Simulation summary

Q: What does r²SCAN+rVV10 give for tetragonal SnAg4 (No. 87)?
A: The magnetic moment per atom is 0.00 μ_B/atom.

Task: estimate the HSE06 hybrid DFT result for cubic MgBi3Ba4O12 (No. 229).
Answer: magnetic moment per atom 0.00 μ_B/atom

Q: What does r²SCANh give for rhombohedral PrTlTe2 (No. 166) (remark: 4f moments left out)?
A: The magnetic moment per atom is 0.00 μ_B/atom.

Q: What does r2SCAN meta-GGA give for MgAl2GeN4 (Pmn21)?
A: The magnetic moment per atom is 0.00 μ_B/atom.

Task: estimate the HSE06 hybrid DFT result for iron vanadate-IV.
Answer: magnetic moment per atom 0.00 μ_B/atom

Q: What does r2SCAN meta-GGA give for orthorhombic FeZrSi (No. 62)?
A: The magnetic moment per atom is 0.67 μ_B/atom.

Q: What does r2SCAN meta-GGA give for monoclinic Y3LaS6 (No. 11)?
A: The magnetic moment per atom is 0.00 μ_B/atom.

Task: estimate the r²SCAN+U+rVV10 result for LiMnI3 (R-3).
Answer: magnetic moment per atom 0.00 μ_B/atom

Q: What does r2SCAN meta-GGA give for orthorhombic SnAl2La2 (No. 63) (remark: the magnetic order is undecided)?
A: The magnetic moment per atom is 0.00 μ_B/atom.

Task: estimate the r2SCAN meta-GGA result for triclinic RuTi15Hf8O48 (No. 1) (remark: the magnetic order is undecided).
Answer: magnetic moment per atom 0.03 μ_B/atom

Task: estimate the r2SCAN meta-GGA result for cubic PdNi16Mn15 (No. 225).
Answer: magnetic moment per atom 2.25 μ_B/atom

Task: estimate the r2SCAN meta-GGA result for Sr9Ca17PbO27 (R3m).
Answer: magnetic moment per atom 0.00 μ_B/atom